Computed values

crystal, symmetry, theory, result
Y3Mg3PtCuAg, P-6, DFT-r2SCAN, perceptual lightness L* 82; a* (CIELAB colour) -2; CIELAB b* 6; C* value in CIELAB color space 6
C6H6N2OS2, P21, r2SCAN+rVV10, bulk modulus 13 GPa
CdIBr2, "P-1, no. 2", DFT-HSE06, calculated minimum direct energy gap 1.84 eV; calculated band gap with SOC 1.70 eV; calculated min. direct gap (incl. SOC) 1.70 eV
LaPdIn2, Cmcm, DFT-r2SCAN, DOS at EF 0.77 per eV per atom
CaNi4O6, Cmcm, r2SCAN+U, bulk modulus 170 GPa
CoScO3 perovskite, -, r2SCAN+U, occupation n_3d per Co atom 7.2; VBM-referenced center of mass of the occupied Co 3d partial DOS -2.31 eV; occupation n_3d per Sc atom 1.2; VBM-referenced center of mass of the occupied Sc 3d partial DOS -3.24 eV; occupation n_2p per O atom 5.0; VBM-referenced center of mass of the occupied O 2p partial DOS -3.05 eV
TlAgCu2F8, "I422, no. 97", DFT-r2SCAN, ΔE to next VB (same spin) 0.00 eV
Nb3Pt2N, "P4132, no. 213", DFT-r2SCAN, perceptual lightness L* 80; a* (CIELAB colour) -2; CIELAB b* 2; C* value in CIELAB color space 3